DFT results

According to r²SCAN, nitrogen incorporated in place of oxygen in the amorphous InGaZnO4 network (first shell of the O site before the defect is introduced: Ga at 1.86 Å, Zn at 1.97 Å, In at 2.21 Å) (remark: a learned potential made the glass; not checked against measurements, and a related check on crystals missed; a single hole may be bound too weakly; one site in one model) has a transition level below conduction band (+1/0) of 0.39 eV, a transition level below conduction band (0/-1) of 0.70 eV, a transition level above valence band (+1/0) of 1.16 eV and a transition level above valence band (0/-1) of 0.85 eV.